Formula & Case & Method & Remark & Area-normalized net Bader charge of the bottom Al3Sc slab [e/nm²] & net Bader charge per unit area of the TiN [e/nm²] & net areal Bader charge of the upper Al3Sc layer [e/nm²] \\
\hline
the L12 Al3Sc(111) / 1 atomic plane of rock-salt TiN(001) / L12 Al3Sc(111) junction & listed from the bottom up, matched at 3:10:3 surface cells, strained by up to 2.3%, close-packed rows parallel, the two leads aligned & r2SCAN meta-GGA & an idealized interface & 1.5 & -3.0 & 1.5 \\